First-principles data

Q: What does r2SCAN on HSE06 geometries give for an Au-for-Ge substitution in rutile germanium oxide (charge 0, spin 1/2, about C2h symmetry, nucleus: O with 2 Ge at 1.82 to 1.84 Å and 1 Au at 2.10 Å, 2.1 Å from the atom with the most spin, mean of 2 alike)?
A: The quadrupole coupling eQVzz/h of ¹⁷O is 8.39 MHz and the net spin on the atom (in its Voronoi cell) is 0.195 electrons.

Task: estimate the ωB97M-V//PBE0-D3(BJ) result for the gas-phase reaction Mo(CO)5(NMe3) → Mo(CO)4(NMe3) + CO (remark: this method missed its lab check).
Answer: Gibbs energy of reaction at 700 K and 1 bar 28 kJ/mol

Q: What does harmonic transition-state theory on rev-vdW-DF2 give for the Al(C2H5)I* → Al(C2H5)* + I* step on the (101) face of Al/Cu-terminated θ-CuAl2 (remark: this method missed its lab check on barriers)?
A: The log10 of the forward rate constant in s⁻¹ (200 °C) is 9.8, the log10 of the forward rate constant in s⁻¹ (300 °C) is 10.3, the log10 of the forward rate constant in s⁻¹ (400 °C) is 10.6 and the log10 of the backward rate constant in s⁻¹ (300 °C, per site at unit coverages) is 9.0.

Q: What does r2SCAN+rVV10 give for wz-AlN:Zn,Hf with 16.7% Zn and 16.7% Hf as percentages of all cation sites ((0001) film, in-plane biaxial strain -1%, a single quasi-random Al32Zn8Hf8N48 configuration, best (lowest) unconstrained path found for reversing P in 48 f.u.) (remark: not checked against measurements)?
A: The switching barrier is 79.1 meV per formula unit.

Q: What does G0W0@ωB97X-D3(BJ)//ωB97X-D3(BJ) give for gaseous SiMe3(OtBu) (name: (tert-butoxy)trimethylsilane)?
A: The binding energy of occupied level 13 (counted from the highest, with levels of like energy grouped) is 19.0 eV.

Q: What does optB88-vdW//rev-vdW-DF2 give for the reaction Hf(HCl)Cp(NH)Cl* → HfCp(NH)Cl* + HCl* on Hf/N-terminated HfN(100) (remark: the same calculation in rev-vdW-DF2 missed its lab check; only an estimate, as no saddle converged; a reactant or product has no intact minimum)?
A: The activation barrier from the adsorbed reactant is 0.14 eV.

Q: What does PBEsol ΔSCF on r2SCAN+rVV10 geometries give for an N atom (bonded to 2 C and Zr) of intact adsorbed ZrCp(NMe2)3 on clean (010)-oriented NiSi surface (Pnma convention, b shorter than a and c) (adsorbed at an areal density of 0.44/nm²) (remark: its lab check passed, but had no case like this; the thin slab distorts; the surface is metastable, as it has a lower form; partly dissociated, with a bond stretched by over 18%)?
A: The core-level N 1s binding energy (from the Fermi level, calibrated to one measured line) is 398.20 eV.

Q: What does DFT-r2SCAN give for F bound to the V vacancy in VN (vanadium mononitride) [P-6m2] (F adjacent to 2 V and 4 N) (remark: not checked against measurements)?
A: The binding energy of interstitial F to the vacancy (positive if they attract, without zero-point energy) is 2.34 eV and the binding energy of interstitial F to the vacancy (positive if they attract, with zero-point energy) is 2.37 eV.